| formula | symmetry | functional | Debye temperature from elastic constants [K] |
|---|---|---|---|
| Ta4CuAgAl6 | No. 12 | PBEsol | 387.5 |